Computed values

ScPb2NbO6 (Amm2, no. 38), neutral point defect Nb(i), 30-atom cell; r2SCAN; total magnetic moment per cell: 0.993 Bohr magnetons; maximum spin magnetic moment on a single atom: 0.648 Bohr magnetons
AlAsN2O (Cc, no. 9), point defect Cd(Al), 1 in 6; PBEsol; total magnetic moment per cell: 1 Bohr magnetons; maximum spin magnetic moment on a single atom: 0.192 Bohr magnetons
SnC3O8 (C2), Ga substituting for C (site 1 of 2), 1 in 6; PBEsol; total magnetic moment per cell: 1 Bohr magnetons; maximum spin magnetic moment on a single atom: 0.295 Bohr magnetons
Li2CuO2 (Immm), neutral Li interstitial, 25-atom cell; PBE; total magnetic moment per cell: 4 Bohr magnetons; maximum spin magnetic moment on a single atom: 0.478 Bohr magnetons
MgHgSeTe (P3m1), neutral O interstitial, 36-atom cell; PBE (remark: doubtful); total magnetic moment per cell: 0.186 Bohr magnetons; maximum spin magnetic moment on a single atom: 0.050 Bohr magnetons
ordered AlTe0.5Se0.5, point defect Bi(Se) in a sheet, 1 in 12; PBE+D3; total magnetic moment per cell: 1 Bohr magnetons; maximum spin magnetic moment on a single atom: 0.523 Bohr magnetons
Mg4TiSiO8 (P3m1, no. 156), point defect F(O) (site 1 of 4), 4.17% F; PBEsol; total magnetic moment per cell: 0.995 Bohr magnetons; maximum spin magnetic moment on a single atom: 0.592 Bohr magnetons
AlSn7Te8 (I4/mmm, no. 139), far pair; rSCAN (remark: doubtful); total magnetic moment per cell: 0.363 Bohr magnetons; maximum spin magnetic moment on a single atom: 0.047 Bohr magnetons
corundum-type In2O3, point defect Zn(In), 1 in 12; PBEsol; total magnetic moment per cell: 0.997 Bohr magnetons; maximum spin magnetic moment on a single atom: 0.125 Bohr magnetons
Ga3P2As (I-4m2, no. 119), neutral point defect V(Ga) (next to 4 P), 30-atom cell; PBE (remark: doubtful); total magnetic moment per cell: 1.011 Bohr magnetons
LaCl3 (P-3), Se substituting for Cl, 1 in 18; PBE; total magnetic moment per cell: 1 Bohr magnetons; maximum spin magnetic moment on a single atom: 0.601 Bohr magnetons
Li2TaNbO6 (R3, no. 146), point defect Mn(Li) (site 1 of 2), 1 in 8; PBE (remark: doubtful: the moment doesn't fit the electron count, so bands are partly filled on this k-mesh); total magnetic moment per cell: 5.254 Bohr magnetons; maximum spin magnetic moment on a single atom: 4.670 Bohr magnetons
AlNbO4 (Pbcn), Sn substituting for Al, 1 in 8; r2SCAN; total magnetic moment per cell: 1 Bohr magnetons; maximum spin magnetic moment on a single atom: 0.353 Bohr magnetons
Cd2Zn3S3Se2 (Cm, no. 8), point defect P(S) (next to 4 Zn), 1 in 9; PBE (remark: doubtful); total magnetic moment per cell: 0.476 Bohr magnetons; maximum spin magnetic moment on a single atom: 0.058 Bohr magnetons
SbNi2AlO6 (R3, no. 146), point defect Sn(Al), 1 in 4; LDA (remark: doubtful); total magnetic moment per cell: 0.236 Bohr magnetons; maximum spin magnetic moment on a single atom: 1.406 Bohr magnetons
ordered Ga1.5Al0.5O3 (Cm, no. 8), point defect Zn(Ga) (site 2 of 3), 11.1% Zn; PBEsol; total magnetic moment per cell: 1 Bohr magnetons; maximum spin magnetic moment on a single atom: 0.125 Bohr magnetons